Computed values

- RhYZr (Pnma): r²SCAN Y 4d projected DOS at the Fermi level (states/eV per Y atom) 0.79, Zr 4d projected DOS at the Fermi level (states/eV per Zr atom) 1.08, Rh 4d projected DOS at the Fermi level (states/eV per Rh atom) 0.26
- AlCuPt (Fdd2): r²SCAN intraband plasma frequency 4.78 eV, Fermi velocity vF (rms) 7.74 ×10⁵ m/s, electrical resistivity times electron MFP 17.3 ×10⁻¹⁶ Ω m², smallest intraband plasma frequency 3.17 eV, largest principal value of ωp 5.56 eV, resistivity scaling figure of merit ρλ for the best axis 13.0 ×10⁻¹⁶ Ω m²
- Sc5Se4Sn (I4/m): r²SCAN imaginary part of the dielectric constant due to interband transitions at 3 eV 7.7, imaginary part of the dielectric constant due to interband transitions at 5 eV 7.3
- Au14GaMg (P4/mmm): r²SCAN dNN(Au–Au) 2.87 Å, shortest Au–Ga bond length 2.87 Å, shortest Mg–Au bond length 2.87 Å
- ordered CaIn0.75Ga0.25 (P4/mmm): r²SCAN average partial charge on calcium by Bader partitioning 1.31 e, average partial charge on indium by Bader partitioning -1.28 e, average partial charge on gallium by Bader partitioning -1.38 e
- ordered NiGa0.75Al0.25 (R3): r²SCAN elastic modulus c15 -0.8 GPa
- CuLi4O6W (C2): r²SCAN+U average partial charge on lithium by Bader partitioning 0.90 e, average partial charge on copper by Bader partitioning 1.21 e, average partial charge on tungsten by Bader partitioning 3.17 e, average partial charge on oxygen by Bader partitioning -1.33 e
- Al2CuV (P4/mmm): r²SCAN electric field gradient Vzz at V 0.90 ×10²¹ V/m², EFG asymmetry parameter η at the V site 0.00, magnitude of e²qQ/h at the V site 1.13 MHz, highest V NQR frequency 0.243 MHz, electric field gradient Vzz at Cu 4.20 ×10²¹ V/m², EFG asymmetry parameter η at the Cu site 0.00